Computed values

Calculations on a-Sb₀.₃₉Se₀.₂₈S₀.₁₉Te₀.₁₄ with r2SCAN+rVV10 (remark: a learned potential made the glass) yield a static dielectric constant ε0 of 36.2.
Calculations on a-Hf₀.₈La₀.₂O₁.₉ with r²SCAN (remark: a learned potential made the glass) yield a static dielectric constant ε0 of 21.201.
With r²SCAN, we obtain for a-Zn₀.₇₄Hf₀.₂₆O₁.₂₆ (remark: a learned potential made the glass) a static dielectric constant ε0 of 15.523.
Calculations on a-Hf₀.₆₇Al₀.₂₃Mg₀.₁O₁.₇₈ with r²SCAN (remark: a learned potential made the glass) yield a static dielectric constant ε0 of 16.562.
Calculations on a-Hf₀.₄₈Al₀.₄La₀.₁₂O₁.₇₄ with r²SCAN (remark: a learned potential made the glass) yield a static dielectric constant ε0 of 16.094.
With r²SCAN, we obtain for amorphous Si54Al46 oxynitride with 45% N (remark: a learned potential made the glass) a static dielectric constant ε0 of 8.723.
With r²SCAN, we obtain for amorphous Sn69Ga14Si11In6 oxide (remark: a learned potential made the glass) a static dielectric constant ε0 of 13.033.
Calculations on amorphous Ge27As20Te53 with r²SCAN (remark: a learned potential made the glass) yield a static dielectric constant ε0 of 25.352.